DFT results

[optB88-vdW on rev-vdW-DF2 geometries] ZrO2(-111) (monoclinic, clean surface), ordered monolayer of the phosphonic acid C6H2F5O3P (R-PO(OH)2 → RPO3H* + H*, R = pentafluorophenyl, H* on a surface anion) (remark: not checked against measurements; a small difference, which magnifies errors; at one density or more, protons moved, so the layer isn't quite the equation's product): differential reaction energy per molecule from 2.25 to 3.38 molecules/nm² (negative = favorable) = -3.3 eV
[rev-vdW-DF2] pristine (101) face of TiO2 in the anatase structure, ordered monolayer of the carboxylic acid C12H22O2 (R-COOH → RCOO* + H*, R = undec-10-enyl, H* on a surface anion) (remark: not checked against measurements; a small difference, which magnifies errors): differential reaction energy per molecule from 2.58 to 3.45 molecules/nm² (negative = favorable) = -2.3 eV, differential reaction energy per molecule from 3.45 to 5.17 molecules/nm² (negative = favorable) = -1.7 eV
[BEEF-vdW on rev-vdW-DF2 geometries] bare (111)-oriented iridium surface, ordered monolayer of the carboxylic acid C13H23F3O2 (R-COOH → RCOO* + ½ H2, R = 12,12,12-trifluorododecyl) (remark: not checked against measurements; a thicker slab probably binds a little more strongly; a small difference, which magnifies errors): differential reaction energy per molecule from 3.14 to 3.93 molecules/nm² (negative = favorable) = -1.2 eV, differential reaction energy per molecule from 3.93 to 4.49 molecules/nm² (negative = favorable) = -0.6 eV